Formula  Space group  Method  ion-clamped dielectric constant (r²SCAN)
Cu<sub>2</sub>Mg<sub>3</sub>S<sub>4</sub>  No. 166  r²SCAN  6.07
LuScO<sub>3</sub>  No. 161  r²SCAN  4.20
YScO3  R-3  r²SCAN  4.12
Zn4TeS3  I-42m  r²SCAN  6.09
Y<sub>2</sub>O<sub>2</sub>(O<sub>2</sub>)  No. 152  r²SCAN  3.89